Relaxed structures from a DFT study of Cu(iPr-amd) adsorbed on Al-terminated θ-CuAl2(001) precovered with 2.7 CH3CH(CH2)CH3 per nm²

They can include metastable forms and reference structures, such as a clean host or a free molecule. Learned potentials proposed many of the starting structures, and made any amorphous part.

A slab (Al80C28Cu31H62N2), relaxed in rev-vdW-DF2 with the first 60 atoms held:
203
Lattice="13.5152 0 0 0 13.5152 0 0 0 25" pbc="T T F"
Al 2.275 0.068 6
Al 5.474 0.428 6
Al 13.447 2.275 6
Al 3.131 2.635 6
Al 7.681 2.771 6
Al 10.88 3.131 6
Al 5.338 4.978 6
Al 8.537 5.338 6
Al 13.087 5.474 6
Al 2.771 5.834 6
Al 10.744 7.681 6
Al 0.428 8.041 6
Al 4.978 8.177 6
Al 8.177 8.537 6
Al 2.635 10.384 6
Al 5.834 10.744 6
Al 10.384 10.88 6
Al 0.068 11.24 6
Al 8.041 13.087 6
Al 11.24 13.447 6
Cu 0 0 7.218
Cu 9.461 1.352 7.218
Cu 5.406 2.703 7.218
Cu 1.352 4.055 7.218
Cu 10.812 5.406 7.218
Cu 6.758 6.758 7.218
Cu 2.703 8.109 7.218
Cu 12.164 9.461 7.218
Cu 8.109 10.812 7.218
Cu 4.055 12.164 7.218
Al 3.987 0.924 8.435
Al 7.186 1.284 8.435
Al 11.736 1.419 8.435
Al 1.419 1.779 8.435
Al 9.393 3.627 8.435
Al 12.591 3.987 8.435
Al 3.627 4.122 8.435
Al 6.826 4.482 8.435
Al 1.284 6.33 8.435
Al 4.482 6.69 8.435
Al 9.033 6.826 8.435
Al 12.232 7.186 8.435
Al 6.69 9.033 8.435
Al 9.889 9.393 8.435
Al 0.924 9.529 8.435
Al 4.122 9.889 8.435
Al 12.096 11.736 8.435
Al 1.779 12.096 8.435
Al 6.33 12.232 8.435
Al 9.529 12.591 8.435
Cu 0 0 9.653
Cu 9.461 1.352 9.653
Cu 5.406 2.703 9.653
Cu 1.352 4.055 9.653
Cu 10.812 5.406 9.653
Cu 6.758 6.758 9.653
Cu 2.703 8.109 9.653
Cu 12.164 9.461 9.653
Cu 8.109 10.812 9.653
Cu 4.055 12.164 9.653
Al 2.284 0.059 10.844
Al 13.429 2.278 10.79
Al 3.127 2.584 10.778
Al 7.671 2.795 10.775
Al 10.89 3.147 10.825
Al 8.512 5.318 10.764
Al 2.846 5.802 10.765
Al 10.669 7.696 10.78
Al 0.443 8.008 10.832
Al 5.003 8.189 10.788
Al 2.621 10.377 10.819
Al 5.847 10.723 10.764
Al 10.377 10.918 10.805
Al 0.082 11.235 10.779
Al 5.439 0.443 10.883
Al 5.417 4.939 10.931
Al 13.066 5.437 10.869
Al 8.1 8.574 10.923
Al 8.05 13.099 10.874
Al 11.229 13.44 10.881
Cu 12.214 9.427 12.038
Cu 9.479 1.382 12.13
Cu 1.303 4.026 12.111
Cu 10.824 5.38 12.137
Cu 2.68 8.156 12.15
Cu 4.019 12.166 12.141
Cu 13.512 13.493 12.13
Cu 5.383 2.693 12.163
Cu 6.744 6.747 12.176
Cu 8.133 10.855 12.168
Al 4.403 9.822 12.937
Al 7.186 1.275 13.05
Al 1.59 1.718 12.999
Al 11.828 1.67 12.975
Al 9.108 3.742 12.982
Al 1.298 6.311 13.035
Al 4.421 6.62 13.024
Al 9.05 6.831 13.031
Al 1.672 11.828 13.029
Al 6.327 12.28 13.023
Al 3.569 4.106 13.063
Al 12.267 7.16 13.076
Al 9.868 9.389 13.091
Al 12.049 11.681 13.096
Al 9.47 12.725 13.443
Al 4.144 0.822 13.513
Al 12.692 4.242 13.53
Al 6.937 8.983 13.524
Al 6.571 4.542 13.623
Al 0.949 9.277 13.675
Cu 12.008 9.364 14.387
H 3.198 9.3 15.042
H 12.147 0.081 15.193
H 6.706 11.497 15.332
H 1.618 0.354 15.531
C 4.361 0.72 15.523
C 12.427 4.204 15.535
C 7.007 8.666 15.517
C 9.344 12.854 15.458
H 8.253 2.755 15.599
H 5.175 3.827 15.637
H 11.339 4.397 15.633
C 6.024 4.536 15.59
H 1.648 4.777 15.59
N 1.242 9.013 15.591
H 5.367 1.124 15.727
H 7.675 7.806 15.685
H 5.989 8.284 15.722
H 8.295 13.122 15.676
H 3.066 2.427 15.838
H 12.56 3.14 15.818
H 5.588 5.53 15.805
H 3.144 7.04 15.812
H 9.465 11.809 15.803
H 4.398 13.174 15.833
H 10.122 1.295 15.938
H 8.698 5.335 15.891
H 9.829 8.309 15.859
C 2.657 9.145 16
H 13.146 6.131 16.205
H 10.803 6.85 16.158
N 12.516 8.925 16.194
H 3.224 11.245 16.16
C 11.741 13.434 16.207
C 10.251 0.255 16.298
H 5.418 10.778 16.321
C 6.488 11.028 16.309
C 3.316 1.478 16.36
H 8.396 10.066 16.371
C 2.022 0.675 16.507
H 6.922 2.003 16.516
C 7.671 2.81 16.537
C 13.206 5.073 16.531
C 3.269 7.85 16.549
C 0.285 8.88 16.534
C 7.339 9.779 16.518
H 11.932 12.379 16.469
C 1.165 4.669 16.576
C 10.392 7.757 16.627
C 7.034 4.187 16.7
H 4.346 7.99 16.716
C 8.121 5.247 16.831
C 2.907 10.428 16.825
H 12.329 0.551 16.893
H 1.257 3.611 16.872
H 1.238 1.259 17.015
H 7.686 6.232 17.052
H 10.479 10.517 17.055
H 6.675 11.792 17.08
H 2.205 13.282 17.105
C 11.499 8.615 17.218
H 1.737 5.271 17.3
H 1.998 10.779 17.331
H 8.364 2.603 17.366
H 9.693 7.452 17.418
H 2.832 7.505 17.494
H 8.834 4.994 17.633
H 3.688 10.286 17.586
C 3.857 1.85 17.746
H 4.749 2.489 17.671
H 6.477 4.175 17.66
C 9.819 0.208 17.773
C 10.947 9.899 17.835
H 8.744 0.411 17.885
C 12.59 4.958 17.933
H 11.539 5.283 17.939
H 11.958 8.01 18.013
C 0.644 8.66 17.993
C 7.181 9.293 17.967
H 7.781 8.392 18.161
H 1.673 8.927 18.222
H 6.128 9.039 18.174
H 10.015 12.725 18.196
H 4.14 0.94 18.302
H 3.102 2.39 18.341
H 12.615 3.908 18.271
H 0.507 7.6 18.257
H 11.742 10.502 18.3
H 10.375 0.945 18.378
H 13.51 9.254 18.647
H 10.188 9.675 18.599
H 13.141 5.556 18.678
H 7.486 10.071 18.686

A slab (Al80C28Cu31H62N2), relaxed in rev-vdW-DF2 with the first 60 atoms held:
203
Lattice="13.5152 0 0 0 13.5152 0 0 0 25" pbc="T T F"
Al 2.275 0.068 6
Al 5.474 0.428 6
Al 13.447 2.275 6
Al 3.131 2.635 6
Al 7.681 2.771 6
Al 10.88 3.131 6
Al 5.338 4.978 6
Al 8.537 5.338 6
Al 13.087 5.474 6
Al 2.771 5.834 6
Al 10.744 7.681 6
Al 0.428 8.041 6
Al 4.978 8.177 6
Al 8.177 8.537 6
Al 2.635 10.384 6
Al 5.834 10.744 6
Al 10.384 10.88 6
Al 0.068 11.24 6
Al 8.041 13.087 6
Al 11.24 13.447 6
Cu 0 0 7.218
Cu 9.461 1.352 7.218
Cu 5.406 2.703 7.218
Cu 1.352 4.055 7.218
Cu 10.812 5.406 7.218
Cu 6.758 6.758 7.218
Cu 2.703 8.109 7.218
Cu 12.164 9.461 7.218
Cu 8.109 10.812 7.218
Cu 4.055 12.164 7.218
Al 3.987 0.924 8.435
Al 7.186 1.284 8.435
Al 11.736 1.419 8.435
Al 1.419 1.779 8.435
Al 9.393 3.627 8.435
Al 12.591 3.987 8.435
Al 3.627 4.122 8.435
Al 6.826 4.482 8.435
Al 1.284 6.33 8.435
Al 4.482 6.69 8.435
Al 9.033 6.826 8.435
Al 12.232 7.186 8.435
Al 6.69 9.033 8.435
Al 9.889 9.393 8.435
Al 0.924 9.529 8.435
Al 4.122 9.889 8.435
Al 12.096 11.736 8.435
Al 1.779 12.096 8.435
Al 6.33 12.232 8.435
Al 9.529 12.591 8.435
Cu 0 0 9.653
Cu 9.461 1.352 9.653
Cu 5.406 2.703 9.653
Cu 1.352 4.055 9.653
Cu 10.812 5.406 9.653
Cu 6.758 6.758 9.653
Cu 2.703 8.109 9.653
Cu 12.164 9.461 9.653
Cu 8.109 10.812 9.653
Cu 4.055 12.164 9.653
Al 5.834 10.707 10.742
Al 2.275 0.054 10.835
Al 3.118 2.583 10.755
Al 7.685 2.791 10.804
Al 8.522 5.317 10.772
Al 13.076 5.452 10.823
Al 2.857 5.792 10.753
Al 10.656 7.696 10.77
Al 0.461 8.028 10.826
Al 4.998 8.166 10.813
Al 2.638 10.368 10.825
Al 10.393 10.946 10.774
Al 0.115 11.239 10.764
Al 7.971 13.114 10.773
Al 11.278 13.505 10.848
Al 5.394 0.444 10.905
Al 13.407 2.26 10.902
Al 10.913 3.131 10.905
Al 5.419 4.931 10.937
Al 8.09 8.546 10.926
Cu 12.2 9.462 12.021
Cu 5.402 2.672 12.149
Cu 1.283 4.012 12.123
Cu 10.841 5.4 12.124
Cu 2.716 8.154 12.145
Cu 8.106 10.783 12.128
Cu 4.02 12.17 12.14
Cu 9.513 1.379 12.155
Cu 6.734 6.747 12.204
Cu 0.014 13.504 12.151
Al 4.433 9.837 12.941
Al 7.199 1.208 13.042
Al 1.68 1.695 13.003
Al 9.152 3.746 13.002
Al 1.363 6.328 13.031
Al 4.409 6.559 13.043
Al 12.311 7.221 13.023
Al 1.704 11.829 13.038
Al 6.336 12.236 13.013
Al 9.557 12.533 13.017
Al 3.567 4.049 13.069
Al 9.034 6.794 13.068
Al 9.882 9.338 13.096
Al 12.159 11.646 13.145
Al 11.574 0.827 13.52
Al 12.78 4.562 13.512
Al 4.21 0.82 13.557
Al 6.594 4.497 13.562
Al 6.96 8.996 13.583
Al 1.045 9.28 13.703
Cu 12.118 9.38 14.365
H 3.298 8.736 14.962
H 7.328 11.705 15.276
H 9.252 1.804 15.36
H 1.63 4.1 15.442
H 1.781 0.219 15.536
C 4.536 0.643 15.548
C 11.918 0.875 15.502
C 6.146 4.21 15.519
C 12.375 4.558 15.487
H 11.494 5.227 15.541
H 12.636 0.04 15.624
H 5.058 4.013 15.574
N 1.365 8.915 15.597
C 7.026 8.854 15.602
H 5.516 1.116 15.745
H 12.492 1.779 15.764
H 6.636 3.251 15.788
H 12.005 3.568 15.794
H 8.555 5.62 15.782
H 7.551 7.91 15.828
H 4.666 13.086 15.784
H 9.996 8.352 15.89
H 5.965 8.664 15.859
H 2.777 6.604 15.996
C 2.796 8.775 15.951
H 3.244 10.893 15.961
H 3.187 2.243 16.093
H 0.251 6.051 16.189
H 6.166 6.26 16.173
N 12.642 9.07 16.185
C 7.04 11.345 16.28
H 10.277 13.221 16.256
C 9.677 1.76 16.376
C 1.168 4.12 16.444
H 8.67 9.988 16.373
H 5.943 11.383 16.352
C 2.216 0.378 16.538
C 10.754 0.679 16.488
C 3.475 1.246 16.483
C 13.453 5.027 16.477
C 6.524 5.282 16.546
C 0.402 8.935 16.541
C 7.582 9.941 16.536
H 10.684 10.899 16.459
H 10.093 2.755 16.608
H 4.275 7.341 16.607
C 3.178 7.437 16.596
C 3.378 10.023 16.623
H 0.886 3.084 16.697
C 8.04 5.375 16.728
H 10.924 7.069 16.69
C 10.494 8.071 16.831
H 4.455 9.885 16.791
H 7.445 12.073 17.004
H 2.455 12.902 16.958
H 8.849 1.571 17.079
H 8.442 4.409 17.077
H 1.435 0.831 17.171
H 1.936 4.444 17.166
C 11.584 9.068 17.209
C 11.071 10.493 17.408
H 8.31 6.142 17.47
H 2.829 7.305 17.629
H 9.737 8.017 17.625
H 2.92 10.271 17.59
H 11.89 11.15 17.737
H 4.758 4.953 17.795
C 11.28 0.621 17.929
C 4.032 1.446 17.897
H 4.924 2.09 17.883
C 5.851 5.034 17.902
C 12.898 5.079 17.908
H 12.018 5.736 17.984
C 0.737 8.816 18.015
C 7.335 9.56 18.004
H 12.083 13.391 18.035
H 11.697 1.6 18.219
H 12.587 4.071 18.232
H 7.7 8.546 18.228
H 11.992 8.722 18.168
H 1.805 8.839 18.207
H 6.256 9.576 18.229
H 10.269 10.532 18.161
H 4.323 0.475 18.334
H 6.214 4.093 18.347
H 0.343 7.874 18.424
H 10.479 0.37 18.643
H 3.286 1.909 18.564
H 0.144 5.435 18.622
H 6.068 5.85 18.612
H 0.28 9.644 18.576
H 7.827 10.265 18.695

A slab (Al80C28Cu31H62N2), relaxed in rev-vdW-DF2 with the first 60 atoms held:
203
Lattice="13.5152 0 0 0 13.5152 0 0 0 25" pbc="T T F"
Al 2.275 0.068 6
Al 5.474 0.428 6
Al 13.447 2.275 6
Al 3.131 2.635 6
Al 7.681 2.771 6
Al 10.88 3.131 6
Al 5.338 4.978 6
Al 8.537 5.338 6
Al 13.087 5.474 6
Al 2.771 5.834 6
Al 10.744 7.681 6
Al 0.428 8.041 6
Al 4.978 8.177 6
Al 8.177 8.537 6
Al 2.635 10.384 6
Al 5.834 10.744 6
Al 10.384 10.88 6
Al 0.068 11.24 6
Al 8.041 13.087 6
Al 11.24 13.447 6
Cu 0 0 7.218
Cu 9.461 1.352 7.218
Cu 5.406 2.703 7.218
Cu 1.352 4.055 7.218
Cu 10.812 5.406 7.218
Cu 6.758 6.758 7.218
Cu 2.703 8.109 7.218
Cu 12.164 9.461 7.218
Cu 8.109 10.812 7.218
Cu 4.055 12.164 7.218
Al 3.987 0.924 8.435
Al 7.186 1.284 8.435
Al 11.736 1.419 8.435
Al 1.419 1.779 8.435
Al 9.393 3.627 8.435
Al 12.591 3.987 8.435
Al 3.627 4.122 8.435
Al 6.826 4.482 8.435
Al 1.284 6.33 8.435
Al 4.482 6.69 8.435
Al 9.033 6.826 8.435
Al 12.232 7.186 8.435
Al 6.69 9.033 8.435
Al 9.889 9.393 8.435
Al 0.924 9.529 8.435
Al 4.122 9.889 8.435
Al 12.096 11.736 8.435
Al 1.779 12.096 8.435
Al 6.33 12.232 8.435
Al 9.529 12.591 8.435
Cu 0 0 9.653
Cu 9.461 1.352 9.653
Cu 5.406 2.703 9.653
Cu 1.352 4.055 9.653
Cu 10.812 5.406 9.653
Cu 6.758 6.758 9.653
Cu 2.703 8.109 9.653
Cu 12.164 9.461 9.653
Cu 8.109 10.812 9.653
Cu 4.055 12.164 9.653
Al 2.859 5.795 10.748
Al 5.835 10.71 10.743
Al 2.275 0.055 10.834
Al 3.118 2.586 10.754
Al 7.679 2.789 10.795
Al 8.525 5.312 10.774
Al 13.075 5.448 10.83
Al 10.659 7.693 10.772
Al 0.459 8.031 10.823
Al 5 8.17 10.807
Al 2.635 10.374 10.824
Al 10.398 10.938 10.773
Al 0.107 11.245 10.776
Al 7.955 13.118 10.762
Al 11.276 13.496 10.826
Al 5.387 0.451 10.908
Al 13.408 2.261 10.905
Al 10.909 3.123 10.908
Al 5.418 4.934 10.934
Al 8.094 8.544 10.923
Cu 12.2 9.474 12.033
Cu 9.488 1.363 12.123
Cu 1.286 4.018 12.126
Cu 10.851 5.382 12.144
Cu 2.716 8.169 12.143
Cu 8.098 10.777 12.13
Cu 4.024 12.171 12.141
Cu 5.4 2.678 12.152
Cu 6.738 6.742 12.2
Cu 0.016 13.509 12.157
Al 4.443 9.838 12.941
Al 1.692 1.7 12.998
Al 9.137 3.724 13.002
Al 1.376 6.344 13.025
Al 4.412 6.576 13.04
Al 12.313 7.228 13.018
Al 1.713 11.833 13.041
Al 6.344 12.254 13.008
Al 9.574 12.518 12.971
Al 7.204 1.229 13.054
Al 3.571 4.066 13.063
Al 9.041 6.794 13.06
Al 9.878 9.34 13.099
Al 12.187 11.654 13.193
Al 11.552 0.829 13.463
Al 4.214 0.819 13.557
Al 6.584 4.505 13.569
Al 12.819 4.603 13.554
Al 6.96 8.972 13.579
Al 1.029 9.285 13.705
Cu 12.098 9.37 14.382
H 3.285 8.757 14.964
H 7.244 11.693 15.279
C 11.648 1.349 15.389
H 1.729 4.102 15.436
H 1.772 0.269 15.532
C 4.546 0.628 15.544
H 11.009 2.243 15.511
C 6.141 4.222 15.528
C 12.5 4.671 15.545
H 9.343 13.243 15.539
H 12.69 1.674 15.563
H 5.04 4.137 15.607
H 11.642 5.367 15.611
C 7.042 8.808 15.596
N 1.349 8.921 15.6
H 5.532 1.087 15.742
H 8.667 5.468 15.748
H 6.534 3.207 15.751
H 7.616 7.893 15.819
H 4.664 13.069 15.774
H 12.123 3.704 15.904
H 9.969 8.364 15.894
H 5.991 8.564 15.851
H 3.289 10.894 15.945
H 2.805 6.618 15.968
C 2.782 8.789 15.953
H 3.23 2.246 16.113
H 0.452 6.132 16.171
N 12.624 9.031 16.2
H 5.801 11.231 16.215
C 6.898 11.29 16.248
H 11.724 12.867 16.222
H 6.358 6.227 16.28
C 1.295 4.168 16.448
H 8.617 10.041 16.373
C 9.731 0.118 16.496
C 11.245 0.322 16.459
C 2.221 0.396 16.533
C 3.498 1.238 16.487
C 0.107 5.128 16.489
C 0.39 8.923 16.549
C 7.531 9.928 16.527
C 6.654 5.206 16.584
H 10.875 7.019 16.617
C 3.174 7.449 16.59
H 4.272 7.372 16.627
C 3.356 10.036 16.633
H 10.653 10.835 16.61
H 9.218 1.077 16.687
H 0.973 3.152 16.735
C 8.179 5.17 16.693
C 10.468 8.021 16.814
H 8.525 4.147 16.928
H 4.414 9.871 16.873
H 2.441 12.905 16.929
H 7.169 12.034 17.013
H 2.096 4.473 17.142
H 1.462 0.854 17.186
C 11.577 8.977 17.235
H 9.437 12.926 17.287
H 8.544 5.84 17.486
C 11.062 10.385 17.528
H 2.8 7.296 17.611
H 9.714 7.941 17.609
H 2.844 10.321 17.561
C 11.736 0.764 17.845
H 12.83 0.882 17.862
C 4.059 1.406 17.904
H 4.963 2.033 17.898
H 4.924 4.952 17.9
C 13.1 5.227 17.93
H 11.878 11.035 17.882
C 6.024 4.941 17.957
H 12.259 5.931 18.014
C 0.734 8.817 18.021
C 7.297 9.543 17.997
H 11.287 1.734 18.118
H 7.718 8.553 18.229
H 11.996 8.567 18.165
H 1.802 8.874 18.21
H 6.216 9.497 18.216
H 4.331 0.424 18.327
H 6.329 3.953 18.34
H 12.741 4.241 18.27
H 10.271 10.367 18.293
H 0.373 7.865 18.435
H 11.458 0.034 18.623
H 3.322 1.874 18.579
H 0.379 5.547 18.626
H 0.252 9.631 18.581
H 6.337 5.699 18.695
H 7.742 10.28 18.685

A slab (Al80C28Cu31H62N2), relaxed in rev-vdW-DF2 with the first 60 atoms held:
203
Lattice="13.5152 0 0 0 13.5152 0 0 0 25" pbc="T T F"
Al 2.275 0.068 6
Al 5.474 0.428 6
Al 13.447 2.275 6
Al 3.131 2.635 6
Al 7.681 2.771 6
Al 10.88 3.131 6
Al 5.338 4.978 6
Al 8.537 5.338 6
Al 13.087 5.474 6
Al 2.771 5.834 6
Al 10.744 7.681 6
Al 0.428 8.041 6
Al 4.978 8.177 6
Al 8.177 8.537 6
Al 2.635 10.384 6
Al 5.834 10.744 6
Al 10.384 10.88 6
Al 0.068 11.24 6
Al 8.041 13.087 6
Al 11.24 13.447 6
Cu 0 0 7.218
Cu 9.461 1.352 7.218
Cu 5.406 2.703 7.218
Cu 1.352 4.055 7.218
Cu 10.812 5.406 7.218
Cu 6.758 6.758 7.218
Cu 2.703 8.109 7.218
Cu 12.164 9.461 7.218
Cu 8.109 10.812 7.218
Cu 4.055 12.164 7.218
Al 3.987 0.924 8.435
Al 7.186 1.284 8.435
Al 11.736 1.419 8.435
Al 1.419 1.779 8.435
Al 9.393 3.627 8.435
Al 12.591 3.987 8.435
Al 3.627 4.122 8.435
Al 6.826 4.482 8.435
Al 1.284 6.33 8.435
Al 4.482 6.69 8.435
Al 9.033 6.826 8.435
Al 12.232 7.186 8.435
Al 6.69 9.033 8.435
Al 9.889 9.393 8.435
Al 0.924 9.529 8.435
Al 4.122 9.889 8.435
Al 12.096 11.736 8.435
Al 1.779 12.096 8.435
Al 6.33 12.232 8.435
Al 9.529 12.591 8.435
Cu 0 0 9.653
Cu 9.461 1.352 9.653
Cu 5.406 2.703 9.653
Cu 1.352 4.055 9.653
Cu 10.812 5.406 9.653
Cu 6.758 6.758 9.653
Cu 2.703 8.109 9.653
Cu 12.164 9.461 9.653
Cu 8.109 10.812 9.653
Cu 4.055 12.164 9.653
Al 2.854 5.796 10.75
Al 2.27 0.054 10.831
Al 3.127 2.59 10.768
Al 7.682 2.779 10.79
Al 8.517 5.301 10.755
Al 13.084 5.446 10.812
Al 10.661 7.684 10.774
Al 0.452 8.023 10.829
Al 4.993 8.187 10.791
Al 2.633 10.38 10.82
Al 5.831 10.719 10.752
Al 10.399 10.935 10.77
Al 0.1 11.24 10.779
Al 7.957 13.12 10.764
Al 5.386 0.46 10.914
Al 13.42 2.26 10.912
Al 10.92 3.118 10.902
Al 5.408 4.939 10.925
Al 8.101 8.539 10.904
Al 11.282 13.505 10.853
Cu 12.188 9.435 12.039
Cu 1.326 4.011 12.109
Cu 10.844 5.375 12.125
Cu 8.07 10.76 12.128
Cu 9.516 1.353 12.155
Cu 5.417 2.697 12.166
Cu 6.724 6.746 12.156
Cu 2.683 8.183 12.153
Cu 4.023 12.181 12.156
Cu 13.513 13.505 12.176
Al 4.422 9.836 12.943
Al 1.702 1.684 13.002
Al 9.132 3.721 12.981
Al 1.371 6.328 13.035
Al 4.403 6.612 13.02
Al 12.31 7.178 13.029
Al 1.709 11.834 13.046
Al 6.346 12.274 13.007
Al 9.558 12.475 12.97
Al 7.218 1.244 13.062
Al 3.591 4.086 13.086
Al 9.01 6.743 13.058
Al 9.839 9.304 13.076
Al 12.194 11.595 13.198
Al 12.82 4.527 13.464
Al 6.935 8.917 13.545
Al 11.518 0.707 13.581
Al 4.241 0.835 13.576
Al 6.594 4.559 13.558
Al 0.959 9.305 13.708
Cu 12.009 9.301 14.389
H 3.206 9.145 15.04
H 7.068 11.615 15.245
C 12.502 4.162 15.403
H 11.404 4.252 15.525
H 1.842 0.357 15.637
C 4.572 0.814 15.576
C 11.676 0.912 15.574
H 8.358 2.87 15.625
H 12.743 3.107 15.596
C 6.276 4.728 15.552
H 1.706 4.774 15.603
C 6.996 8.72 15.557
N 1.248 8.948 15.612
H 9.22 13.072 15.582
H 12.754 1.089 15.746
H 5.56 1.291 15.722
H 5.725 5.677 15.695
H 7.555 7.798 15.794
H 9.813 8.164 15.805
H 5.939 8.491 15.794
H 11.152 1.833 15.885
H 3.222 2.471 15.914
H 5.583 3.927 15.874
H 3.01 6.877 15.877
H 4.687 13.285 15.925
H 8.302 5.367 15.97
C 2.676 9.017 16.008
H 10.789 6.701 16.07
H 5.645 11.029 16.14
H 11.572 12.313 16.069
H 13.154 6.073 16.209
N 12.513 8.78 16.171
H 2.904 11.167 16.15
C 6.734 11.175 16.203
H 8.536 10.032 16.292
C 3.517 1.534 16.433
C 7.527 4.727 16.447
C 13.221 5 16.474
C 0.281 8.755 16.532
C 7.46 9.858 16.477
C 11.211 13.277 16.483
C 2.26 0.68 16.608
C 8.118 3.325 16.603
C 1.183 4.613 16.561
C 10.375 7.596 16.561
C 3.252 7.707 16.559
H 4.348 7.784 16.615
C 9.687 13.219 16.573
H 1.276 3.543 16.81
C 3.01 10.287 16.803
H 9.288 0.648 16.98
H 10.502 10.364 17.028
H 6.933 11.93 16.979
H 1.471 1.225 17.15
H 7.399 2.657 17.109
H 9.045 3.341 17.2
C 11.483 8.443 17.176
H 4.047 10.25 17.165
H 9.35 12.398 17.224
H 2.497 13.286 17.186
H 1.715 5.187 17.337
H 9.671 7.271 17.342
H 2.897 7.432 17.56
H 4.944 2.592 17.71
H 6.825 6.345 17.74
H 2.358 10.448 17.672
C 4.072 1.928 17.807
C 12.549 4.788 17.839
H 11.489 5.089 17.817
C 7.222 5.322 17.827
C 10.938 9.723 17.808
C 11.814 13.437 17.886
H 12.914 13.392 17.852
H 11.935 7.823 17.963
C 0.62 8.486 17.986
C 7.286 9.473 17.953
H 12.587 3.721 18.117
H 0.49 7.416 18.212
H 7.81 8.535 18.19
H 1.643 8.753 18.236
H 6.218 9.322 18.185
H 11.529 0.897 18.315
H 6.465 4.712 18.348
H 11.738 10.299 18.297
H 4.391 1.03 18.363
H 3.313 2.451 18.413
H 8.123 5.355 18.463
H 13.052 5.357 18.639
H 10.162 9.5 18.555
H 7.666 10.261 18.624
H 11.458 12.651 18.572
H 13.472 9.052 18.651

A slab (Al80C20Cu30H45), relaxed in rev-vdW-DF2 with the first 60 atoms held:
175
Lattice="13.5152 0 0 0 13.5152 0 0 0 25" pbc="T T F"
Al 2.275 0.068 6
Al 5.474 0.428 6
Al 13.447 2.275 6
Al 3.131 2.635 6
Al 7.681 2.771 6
Al 10.88 3.131 6
Al 5.338 4.978 6
Al 8.537 5.338 6
Al 13.087 5.474 6
Al 2.771 5.834 6
Al 10.744 7.681 6
Al 0.428 8.041 6
Al 4.978 8.177 6
Al 8.177 8.537 6
Al 2.635 10.384 6
Al 5.834 10.744 6
Al 10.384 10.88 6
Al 0.068 11.24 6
Al 8.041 13.087 6
Al 11.24 13.447 6
Cu 0 0 7.218
Cu 9.461 1.352 7.218
Cu 5.406 2.703 7.218
Cu 1.352 4.055 7.218
Cu 10.812 5.406 7.218
Cu 6.758 6.758 7.218
Cu 2.703 8.109 7.218
Cu 12.164 9.461 7.218
Cu 8.109 10.812 7.218
Cu 4.055 12.164 7.218
Al 3.987 0.924 8.435
Al 7.186 1.284 8.435
Al 11.736 1.419 8.435
Al 1.419 1.779 8.435
Al 9.393 3.627 8.435
Al 12.591 3.987 8.435
Al 3.627 4.122 8.435
Al 6.826 4.482 8.435
Al 1.284 6.33 8.435
Al 4.482 6.69 8.435
Al 9.033 6.826 8.435
Al 12.232 7.186 8.435
Al 6.69 9.033 8.435
Al 9.889 9.393 8.435
Al 0.924 9.529 8.435
Al 4.122 9.889 8.435
Al 12.096 11.736 8.435
Al 1.779 12.096 8.435
Al 6.33 12.232 8.435
Al 9.529 12.591 8.435
Cu 0 0 9.653
Cu 9.461 1.352 9.653
Cu 5.406 2.703 9.653
Cu 1.352 4.055 9.653
Cu 10.812 5.406 9.653
Cu 6.758 6.758 9.653
Cu 2.703 8.109 9.653
Cu 12.164 9.461 9.653
Cu 8.109 10.812 9.653
Cu 4.055 12.164 9.653
Al 2.287 0.083 10.784
Al 3.133 2.61 10.783
Al 7.682 2.794 10.782
Al 8.522 5.315 10.764
Al 13.08 5.43 10.816
Al 2.857 5.796 10.763
Al 10.662 7.693 10.765
Al 0.422 7.992 10.784
Al 5.005 8.187 10.796
Al 5.834 10.722 10.79
Al 10.388 10.929 10.781
Al 0.125 11.241 10.785
Al 7.957 13.118 10.754
Al 11.258 13.498 10.83
Al 5.398 0.459 10.92
Al 13.42 2.28 10.905
Al 10.918 3.12 10.898
Al 5.414 4.944 10.928
Al 8.101 8.53 10.912
Al 2.67 10.393 10.857
Cu 13.495 0.029 12.143
Cu 9.498 1.377 12.134
Cu 1.326 4.027 12.128
Cu 10.843 5.372 12.115
Cu 2.72 8.144 12.115
Cu 12.174 9.458 12.099
Cu 8.081 10.741 12.145
Cu 5.405 2.698 12.171
Cu 6.748 6.734 12.159
Cu 4.072 12.175 12.156
Al 1.695 1.688 12.988
Al 9.136 3.725 12.977
Al 1.322 6.372 13.016
Al 12.276 7.217 13.015
Al 9.893 9.27 13.048
Al 4.394 9.811 13.014
Al 12.04 11.692 13.021
Al 6.391 12.281 13.044
Al 9.479 12.537 13.002
Al 7.219 1.269 13.065
Al 3.596 4.119 13.095
Al 4.431 6.636 13.054
Al 9.043 6.756 13.082
Al 0.957 9.63 13.067
Al 1.798 12.13 13.11
Al 11.513 0.819 13.524
Al 12.797 4.532 13.47
Al 4.226 0.821 13.579
Al 6.596 4.551 13.564
Al 6.903 8.889 13.56
C 12.477 4.29 15.432
C 11.735 0.996 15.511
H 11.396 4.068 15.512
C 7.227 8.685 15.544
H 6.234 11.27 15.497
C 4.568 0.855 15.574
H 8.333 2.786 15.597
C 6.357 4.758 15.562
H 9.272 13.194 15.57
H 1.808 0.5 15.654
H 12.811 1.201 15.658
H 5.566 1.315 15.703
H 1.398 5.606 15.674
H 5.86 5.735 15.709
H 7.926 7.84 15.679
H 8.578 10.366 15.735
H 13.008 3.399 15.806
H 12.533 6.432 15.815
H 11.646 12.362 15.845
H 11.195 1.886 15.877
H 3.255 2.554 15.888
H 5.64 3.997 15.923
H 8.434 5.292 15.886
H 6.264 8.356 15.983
H 4.663 13.333 15.95
C 12.823 5.492 16.331
C 7.746 9.91 16.314
C 3.533 1.617 16.42
C 7.642 4.707 16.408
C 11.323 13.293 16.358
C 6.653 10.968 16.475
C 9.807 13.226 16.538
C 2.257 0.797 16.617
C 8.158 3.276 16.572
C 0.81 5.554 16.608
H 7.026 11.878 16.97
H 9.443 0.604 17.074
H 7.424 2.661 17.121
H 9.107 3.251 17.132
H 1.139 4.647 17.145
H 5.815 10.569 17.071
H 9.51 12.335 17.111
H 1.498 1.363 17.182
H 1.077 6.43 17.219
H 2.48 13.387 17.177
H 10.947 5.454 17.449
C 12.031 5.436 17.643
H 9.129 8.785 17.578
H 13.107 13.292 17.621
H 4.996 2.656 17.674
H 7.105 6.395 17.688
C 8.306 9.509 17.684
C 12.013 13.316 17.728
C 4.106 2.019 17.785
C 7.432 5.35 17.785
H 12.26 4.507 18.193
H 8.687 10.382 18.239
H 11.747 0.719 18.278
H 6.658 4.803 18.348
H 12.276 6.288 18.298
H 7.521 9.037 18.298
H 11.71 12.453 18.343
H 4.402 1.123 18.355
H 3.365 2.573 18.384
H 8.359 5.335 18.382
